First-principles data

Compound; Space group; Case; Functional; Remark; Result
La2Pd4Zn3In; P-4m2; neutral Vac_La, 30-atom host supercell, chemical potentials taken from the elemental phases; r2SCAN+SOC; doubtful: it includes the strain energy of another functional's geometry; energy of formation 3.71 eV
Ga7P3As4; R3; Hg_Ga (site 3 of 3), sublattice concentration 1/14; r2SCAN; -; "theoretical max. energy gap near EF 1.213 eV; theoretical electronic gap between occupied and empty levels 0.000 eV"
TaRh2Zn; I4/mmm; -; r2SCAN; -; "density of electronic states g(E) within roughly 0.2 eV on either side of the Fermi level 0.294 states/eV per atom; average Fermi velocity 6.685 10⁵ m/s"
Sc3BiC; R-3m; -; optB88-vdW; -; density of electronic states g(E) within roughly 0.4 eV on either side of the Fermi level 0.713 states/eV per atom